Simulation summary

formula & system & method & result \\
\hline
gaseous Rh(iPr-amd)(CO) & name: carbonyl(N,N'-diisopropylacetamidinato)rhodium & ωB97X-D3(BJ) & zero-point energy correction 6.928 eV \\
gaseous TiCl3(NH3)⁺ & singlet, cation of: amminetrichlorotitanium & ωB97X-D3(BJ) & zero-point energy correction 1.197 eV; smallest harmonic wavenumber 104 cm⁻¹; highest harmonic vibrational frequency 3534 cm⁻¹ \\
gaseous SiPhCl3⁻ & doublet, anion of: trichloro(phenyl)silane & ωB97X-D3(BJ) & zero-point energy correction 2.602 eV \\
gaseous ZnMe2(NHMe2)⁺ & doublet, cation of: (dimethylamine)dimethylzinc & ωB97X-D3(BJ) & zero-point energy correction 4.506 eV \\
gaseous W(NH3) & name: amminetungsten & ωB97X-D3(BJ) & zero-point energy correction 1.026 eV; smallest harmonic wavenumber 372 cm⁻¹; highest harmonic vibrational frequency 3551 cm⁻¹ \\
gaseous ZnH(OMe) & name: hydrido(methoxo)zinc & ωB97X-D3(BJ) & zero-point energy correction 1.301 eV; smallest harmonic wavenumber 64 cm⁻¹; highest harmonic vibrational frequency 3077 cm⁻¹ \\
gaseous InCl(OH)2⁺ & doublet, cation of: chlorodihydroxoindium & ωB97X-D3(BJ) & zero-point energy correction 0.689 eV; smallest harmonic wavenumber 82 cm⁻¹; highest harmonic vibrational frequency 3847 cm⁻¹ \\
gaseous SnO(OH)2 & name: dihydroxooxotin & ωB97X-D3(BJ) & zero-point energy correction 0.800 eV; smallest harmonic wavenumber 156 cm⁻¹; highest harmonic vibrational frequency 3879 cm⁻¹ \\